DFT results

Q: What does HSE06-D3(BJ)//r2SCAN+rVV10 give for the reaction [C4H10O2Si]H* + Ru(EtCp)2 → [C4H10O2Si]Ru(EtCp)* + EtCpH (Ru(EtCp)2 = bis(ethylcyclopentadienyl)ruthenium) at a full inhibitor layer of butyltrihydroxysilane (bound by Si(nBu)(OH)3 + H* → SiC4H11O2* + H2O; 2.8 per nm²), less one molecule per cell, on amorphous SiO2 with 4.1×10¹⁴ OH/cm² (in-plane cell area 1.45 nm²) (remark: not checked against measurements; one patch of a glass that a learned potential made; the slab has a lower form)?
A: The ΔEr for forming the adsorbed products from the non-interacting reactants is 0.33 eV.

Task: estimate the r2SCAN+rVV10//rev-vdW-DF2 result for the reaction NHN* → N2* + H* on Rh(111) (remark: not checked against measurements; the slab's lower magnetic state isn't used).
Answer: ΔrE for separately adsorbed species -1.15 eV

Q: What does r2SCAN+rVV10//rev-vdW-DF2 give for the reaction Mo(CH3NCH2)(N(CH3)2)* → Mo(N(CH3)2)* + CH3NCH2* on Mo(110) (remark: this method puts whole depositions too far uphill)?
A: The ΔrE for separately adsorbed species is 0.56 eV.

Task: estimate the RPBE//rev-vdW-DF2 result for the reaction Ru(tmm)(CO)2* → Ru(tmm)(CO)* + CO* on Ru(0001) (tmm: trimethylenemethane) (remark: this method puts whole depositions too far uphill).
Answer: ΔrE for separately adsorbed species -0.26 eV

Task: estimate the optB88-vdW//r2SCAN+rVV10 result for the reaction Si-H* + HfI4 → Si-I* + HfHI3 on Si(100)-2×1:H, with a single H on every dimer atom (in-plane cell area 1.18 nm²) (remark: not checked against measurements).
Answer: ΔEr for forming the adsorbed products from the non-interacting reactants 0.00 eV, reaction energy from the separated reactants to the separated products 0.92 eV and reaction energy for desorption of the gaseous product 0.93 eV

Q: What does optB88-vdW//rev-vdW-DF2 give for the elementary step SiHF* + * → SiH* + F* on Ir(211) (remark: not checked against measurements)?
A: The ΔrE for separately adsorbed species is 0.09 eV.

Task: estimate the optB88-vdW//rev-vdW-DF2 result for cyclo[CCHCHCCHCH]* → CHCHCCHCHC* on W(110) (remark: not checked against measurements).
Answer: ΔrE for separately adsorbed species -1.39 eV

Task: estimate the r2SCAN+rVV10//rev-vdW-DF2 result for the reaction Cu(hfac)(cod)* → Cu(cod)* + hfac* on Cu(111) (cod: 1,5-cyclooctadiene, hfac: hexafluoroacetylacetonate) (remark: this method puts whole depositions too far uphill).
Answer: ΔrE for separately adsorbed species -0.34 eV